{"compound": "4H-silicon carbide", "system": "biaxially strained by +3% in the (0001) plane", "observed": "unstrained SiC (4H, P63mc): electron mass = 0.36 m_e (conductivity)", "method": "GFN1-xTB (tight binding)", "electron effective mass m* [m_e]": 0.56}
{"compound": "Sn3TeSe3S2", "space_group": "R3", "method": "r2SCAN meta-GGA", "electron effective mass m* [m_e]": 0.40}
{"compound": "LiInH2F2", "space_group": "No. 160", "system": "P = 8 GPa", "method": "DFT (PBEsol)", "electron effective mass m* [m_e]": 0.46}
{"compound": "Hf3N2O3", "space_group": "No. 63", "system": "ε = +2.25% along [001], all other strain components zero", "method": "DFT (PBE)", "electron effective mass m* [m_e]": 0.92}
{"compound": "B3P2As", "space_group": "No. 119", "system": "under uniaxial strain of +0.5% in the [100] direction", "method": "DFT (PBEsol)", "electron effective mass m* [m_e]": 0.32}
{"compound": "MgScSe2I", "space_group": "P2/m", "method": "DFT (PBEsol)", "electron effective mass m* [m_e]": 0.74}
{"compound": "HfSi5N8", "space_group": "No. 82", "method": "DFT (PBEsol)", "electron effective mass m* [m_e]": 0.82}
{"compound": "Zn3HgS4", "space_group": "No. 156", "system": "+1.5% (0001) biaxial strain, out-of-plane dimension fixed", "method": "r2SCAN meta-GGA", "electron effective mass m* [m_e]": 0.14}
{"compound": "Ga2LaBO6", "space_group": "No. 155", "method": "DFT (PBE)", "electron effective mass m* [m_e]": 0.38}
{"compound": "InAlO3", "space_group": "R32", "system": "+2.25% uniaxial strain along [1-100], other dimensions held", "method": "DFT (PBEsol)", "electron effective mass m* [m_e]": 0.25}
{"compound": "GeSiN2O", "space_group": "P21", "system": "-1.2% biaxial strain in the (001) plane", "method": "DFT (PBEsol)", "electron effective mass m* [m_e]": 0.43}
{"compound": "NbTaP2O10", "space_group": "No. 6", "method": "DFT (PBE)", "electron effective mass m* [m_e]": 2.63}